{"compound": "PtRhGe2", "space_group": "P2_1/m", "method": "DFT (r2SCAN)", "Rh–Ge nearest-neighbor distance [angstrom]": 2.43, "Pt–Ge nearest-neighbor distance [angstrom]": 2.50}
{"compound": "OsC6N4H8Cl4", "space_group": "P-1", "method": "r2SCAN+rVV10", "total magnetic moment per atom [Bohr magnetons per atom]": 0.00}